With r²SCAN+rVV10, we obtain for La4N3 (R-3m) a shortest La–N bond length of 2.46 Å.

Calculations on inverse spinel SnZn2O4 (Imma, No. 74) with r²SCAN yield a shortest Zn–O bond length of 1.98 Å and a shortest Sn–O bond length of 2.04 Å.

With r²SCAN+rVV10, we obtain for triclinic In2SiSeS2 (P-1, No. 2) a shortest Si–S bond length of 2.09 Å, a shortest Si–Se bond length of 2.23 Å and a shortest In–S bond length of 2.83 Å.

With r²SCAN+rVV10, we obtain for tetragonal AgBa2 (I4/mmm, No. 139) a shortest Ba–Ag bond length of 3.48 Å.

With r²SCAN, we obtain for thortveitite-type Ca2As2O7 a shortest As–O bond length of 1.67 Å and a shortest Ca–O bond length of 2.32 Å.

Calculations on orthorhombic EuO4N (Aem2, No. 39) with r²SCAN+rVV10 yield a shortest N–O bond length of 1.19 Å and a shortest Eu–O bond length of 2.28 Å.

With r²SCAN, we obtain for Ca2Mg5Si8O22F2 (C2/m) a shortest Si–O bond length of 1.59 Å, a shortest Mg–O bond length of 2.01 Å, a shortest Mg–F bond length of 2.02 Å and a shortest Ca–O bond length of 2.32 Å.

Calculations on tetragonal AlNi5Se2 (I4/mmm, No. 139) with r²SCAN+rVV10 yield a shortest Ni–Se bond length of 2.31 Å, a shortest Ni–Al bond length of 2.49 Å and a closest Ni–Ni contact distance of 2.49 Å.

Calculations on orthorhombic ScCe3O4Br4 (Amm2, No. 38) with r²SCAN+rVV10 yield a shortest Sc–O bond length of 2.05 Å, a shortest Ce–O bond length of 2.34 Å and a shortest Ce–Br bond length of 3.15 Å.

Calculations on Pb2CdO2I2 (C2/m) with r²SCAN+rVV10 yield a shortest Cd–O bond length of 2.17 Å, a shortest Pb–O bond length of 2.29 Å and a shortest Cd–I bond length of 3.07 Å.

Calculations on Ba4ZrO6 (R-3c) with r²SCAN yield a shortest Zr–O bond length of 2.14 Å and a shortest Ba–O bond length of 2.64 Å.

Calculations on trigonal CuNi3Ca2Si2 (P3m1, No. 156) with r²SCAN yield a shortest Ni–Si bond length of 2.31 Å, a shortest Cu–Si bond length of 2.37 Å and a shortest Ca–Ni bond length of 2.79 Å.

With r²SCAN+rVV10, we obtain for rhombohedral Ag2TeBr6 (R-3, No. 148) a shortest Te–Br bond length of 2.73 Å and a shortest Ag–Br bond length of 2.82 Å.

Calculations on orthorhombic SrSi2O5 (Cmce, No. 64) with r²SCAN yield a shortest Si–O bond length of 1.60 Å and a shortest Sr–O bond length of 2.63 Å.

Calculations on tetragonal AlHg2AgSe4 (I-42m, No. 121) with r²SCAN+rVV10 yield a shortest Al–Se bond length of 2.40 Å, a shortest Ag–Se bond length of 2.64 Å and a shortest Hg–Se bond length of 2.66 Å.

With r²SCAN, we obtain for tetragonal Pd2NdO4 (I4_1/a, No. 88) a shortest Pd–O bond length of 2.00 Å and a shortest Nd–O bond length of 2.43 Å.

Calculations on wurtz-stannite HgCu2SiS4 with r²SCAN yield a shortest Si–S bond length of 2.14 Å, a shortest Cu–S bond length of 2.29 Å and a shortest Hg–S bond length of 2.54 Å.

With r²SCAN+rVV10, we obtain for CoVSe4 (Cm) a shortest V–Se bond length of 2.31 Å and a shortest Co–Se bond length of 2.36 Å.

With r²SCAN+rVV10, we obtain for orthorhombic BiNiZr (Cmcm, No. 63) a closest Ni–Ni contact distance of 2.44 Å, a shortest Zr–Ni bond length of 2.68 Å and a shortest Ni–Bi bond length of 2.72 Å.

Calculations on monoclinic Ti2Hf2N3 (C2/m, No. 12) with r²SCAN yield a shortest Ti–N bond length of 2.07 Å and a shortest Hf–N bond length of 2.21 Å.

Calculations on hexagonal TiZr2 (P-62m, No. 189) with r²SCAN yield a shortest Zr–Ti bond length of 3.07 Å and a closest Zr–Zr contact distance of 3.10 Å.

Calculations on triclinic RhCu2Cl6 (P-1, No. 2) with r²SCAN+rVV10 yield a shortest Cu–Cl bond length of 2.19 Å and a shortest Rh–Cl bond length of 2.34 Å.

With r²SCAN, we obtain for orthorhombic NpCuRbS3 (Cmcm, No. 63) a shortest Cu–S bond length of 2.29 Å, a shortest Np–S bond length of 2.70 Å and a shortest Rb–S bond length of 3.36 Å.

With r²SCAN, we obtain for monoclinic ZnBa2O3 (C2/c, No. 15) a shortest Zn–O bond length of 1.97 Å and a shortest Ba–O bond length of 2.65 Å.